Calculated properties

GaAlBeTe3Se (P1, triclinic) | PBEsol+D3 (remark: doubtful: it includes the strain energy of another functional's geometry) | energy of mixing from BeAl2Te3Se and BeGa2Te3Se in the P1 structure: 1.974 meV/atom